Simulation summary

LAK ΔSCF on r2SCAN geometries gives an O atom (neighbours Ga at 1.87 Å (which has 5 O), Ga at 2.06 Å (5 O), In at 2.24 Å (5 O), In at 2.51 Å (6 O)) in amorphous indium-gallium oxide (1:2 In:Ga) (undefected host, quenched structure no. 5) (remark: not checked against measurements; a learned potential made the glass) an O 1s XPS binding energy shift vs. the mean over O atoms in the defect-free film of -0.25 eV.

r2SCAN ΔSCF on HSE06 geometries predicts that an O atom (bonded to 3 Al at 1.78 to 1.88 Å; 2.5 Å from the defect's centre; 3.1 Å into the amorphous Al2O3 from the interface) at an O vacancy (charge 0; 3.7 Å into the amorphous Al2O3 from the interface) in a stack of Al2O3 on SiO2 (both amorphous) (remark: atoms' shifts narrowly missed their lab check; one small model of the interface) has a ΔEB(O 1s) referenced to the average line position inside the a-Al2O3 layer without the defect of -0.44 eV.

r2SCAN ΔSCF on HSE06 geometries predicts that an O atom (bonded to 1 H at 1.00 Å and 2 Hf at 2.07 to 2.21 Å; bonded to the added H; 2.2 Å into the amorphous HfO2 from the interface) at an O vacancy with added 2 H (charge +4; 1.8 Å into the amorphous HfO2 from the interface) in a stack of HfO2 on InGaZn4O7 (both amorphous) (remark: atoms' shifts narrowly missed their lab check; one small model of the interface; includes a wider rearrangement of the stack; the passivant doesn't stay bonded at the defect) has a ΔEB(O 1s) referenced to the average line position inside the a-HfO2 layer without the defect of 2.38 eV.

LAK ΔSCF on r2SCAN geometries predicts that an O atom (bonded to 2 Hf at 1.92 to 2.12 Å and 1 Mg at 1.95 Å; bonded to the added Mg; 3.4 Å into the monoclinic HfO2(001) from the electrode's outer plane) at Mg on Hf's site (2.9 Å into the monoclinic HfO2(001) from the electrode's outer plane) in a stack of monoclinic HfO2(001) between Ti3AlC(001) electrodes (remark: atoms' shifts narrowly missed their lab check; one small model of the interface; the stack's own moments are left out) has a XPS binding-energy shift of O 1s from the same atom's defect-free value of -0.40 eV.

LAK ΔSCF on r2SCAN geometries gives an O atom (of a hydroxyl; neighbours Ga at 1.86 Å (which has 4 O), Ga at 1.91 Å (5 O); H at 0.991 Å; 0.99 Å from the defect) at interstitial H (charge -1; as a hydroxyl; nearest metals Ga at 2.5 Å, Ga at 2.5 Å, Ga at 2.7 Å, Ga at 3.2 Å and Ga at 3.2 Å) in a-Ga2O3 (remark: a learned potential made the glass; metals trap two of the electrons; without the cell's charged background, about 0.2 eV higher per unit of positive charge) an O 1s XPS binding energy shift vs. the mean over O atoms in the defect-free film of 0.50 eV.

r2SCAN ΔSCF gives an O atom (neighbours Ga at 1.84 Å (which has 4 O), Ga at 2.01 Å (4 O), Zn at 2.05 Å (5 O), Ga at 2.23 Å (5 O); 2.58 Å from the defect) at an O vacancy (charge +2; the missing O was bonded to 3 Ga; nearest metals Ga at 2.1 Å, Ga at 2.6 Å, Ga at 2.7 Å, Ga at 2.9 Å and Ga at 3.8 Å) in amorphous gallium-zinc oxide (5:1 Ga:Zn) (remark: not checked against measurements; a learned potential made the glass; includes a lasting rearrangement of the glass; without the cell's charged background, about 0.2 eV higher per unit of positive charge) an O 1s XPS binding energy shift vs. the mean over O atoms in the defect-free film of 0.18 eV.

PBEsol ΔSCF on HSE06 geometries predicts that an O atom (bonded to 2 Al at 1.84 to 1.87 Å and 1 Ga at 1.85 Å; 3.0 Å from the defect's centre; 0.8 Å into the amorphous Al2O3 from the interface at the Ga face (0001) of Al0.25Ga0.75N) at a Ga dangling bond (backed by three N) with added OH (charge 0; 0.3 Å into the amorphous Al2O3 from the interface at the Ga face (0001) of Al0.25Ga0.75N) in a stack of Al2O3 on (0001)-oriented Al0.25Ga0.75N (remark: atoms' shifts narrowly missed their lab check; one small model of the interface; the glass has partly ordered) has a XPS binding-energy shift of O 1s from the same atom's defect-free value of -0.32 eV, an O 1s chemical shift due to initial-state effects, relative to the same atom in the defect-free system of -0.34 eV and a ΔEB^final(O 1s), screening term only, vs. the same atom without the defect of 0.02 eV.

LAK ΔSCF on r2SCAN geometries gives an O atom (neighbours Ga at 1.84 Å (which has 3 O), In at 2.15 Å (6 O), In at 2.16 Å (5 O); 2.44 Å from the defect) at an O vacancy holding one H (charge -1; as H on metal; the missing O was bonded to 2 In and 1 Ga; nearest metals Ga at 1.5 Å, In at 1.8 Å, In at 2.3 Å, Ga at 3.0 Å and Ga at 3.3 Å) in amorphous indium-gallium oxide (1:1 In:Ga) (remark: not checked against measurements; a learned potential made the glass; it may ionize in a larger cell; metals trap two of the electrons, and in HSE06 such forms are almost never as stable as charge +1; without the cell's charged background, about 0.2 eV higher per unit of positive charge) an O 1s XPS binding energy shift vs. the mean over O atoms in the defect-free film of -0.87 eV.